Computed values

Formula & Space group & Theory & Remark & Highest zone-center phonon [cm-1] \\
\hline
SnSi2Ge3 & P3m1 & PET-OMAD-S (machine-learned potential) & without LO-TO splitting & 380 \\
trigonal MgCd$_2$PAs & P3m1 & PBEsol & without LO-TO splitting & 218 \\